{"formula": "parallel bilayer InSe with AbbA BccB stacking", "case": "stacking order: bottom → top, anions: uppercase, doping: symmetric dual gate, carrier temperature: 300 K, geometry: fixed, step: top vacuum − bottom vacuum, each extrapolated to midway between the outermost atoms", "xc": "DFT (LDA)", "remark": "the same calculation in r2SCAN+rVV10 missed its lab check", "out-of-plane potential step at electron sheet concentration ns = 3×10¹³ cm⁻² [mV]": -23.1}
{"formula": "4-monolayer-thick WSe2 film stacked AbA/BcB/AbA/BcB from bottom to top", "case": "stacking order: bottom → top, anions: uppercase, doping: symmetric dual gate, carrier temperature: 300 K, geometry: fixed, step: top vacuum − bottom vacuum, each extrapolated to midway between the outermost atoms", "xc": "DFT (LDA)", "remark": "the same calculation in r2SCAN+rVV10 missed its lab check", "out-of-plane potential step at electron sheet concentration ns = 3×10¹³ cm⁻² [mV]": -49.2}
{"formula": "two-layer H-MoTe2 slab with parallel orientation and AbA-BcB stacking order", "case": "stacking order: bottom → top, anions: uppercase, doping: symmetric dual gate, carrier temperature: 300 K, geometry: fixed, step: top vacuum − bottom vacuum, each extrapolated to midway between the outermost atoms", "xc": "r²SCAN+rVV10", "remark": "this method missed its lab check", "out-of-plane potential step at electron sheet concentration ns = 3×10¹³ cm⁻² [mV]": -18.6}
{"formula": "4-monolayer-thick MoS2 film stacked AbA/BcB/AbA/BcB from bottom to top", "case": "stacking order: bottom → top, anions: uppercase, doping: symmetric dual gate, carrier temperature: 300 K, geometry: fixed, step: top vacuum − bottom vacuum, each extrapolated to midway between the outermost atoms", "xc": "r²SCAN+rVV10", "remark": "this method missed its lab check", "out-of-plane potential step at electron sheet concentration ns = 3×10¹³ cm⁻² [mV]": -14.5}